DFT results

wurtzite AlN in P63mc, Ge on Al's site next to S on N's site, charge -1, spin 1/2, about Cs symmetry, nucleus: Al with 4 N at 1.86 to 1.91 Å, 4.79 Å from the atom with the most spin, mean of 3 alike; DD-PBE0 on HSE06 geometries (remark: the sign means little, as η is near 1); e²qQ/h of ²⁷Al: -2.43 MHz
α-Al2O3, Zn_{Al}-C_{O}, charge -1, spin 1, about C1 symmetry, nucleus: Al with 5 O at 1.86 to 1.99 Å and 1 C at 1.94 Å, 1.94 Å from the atom with the most spin; r2SCAN on HSE06 geometries; e²qQ/h of ²⁷Al: -9.28 MHz; Voronoi atomic spin population ρ: 0.048 electrons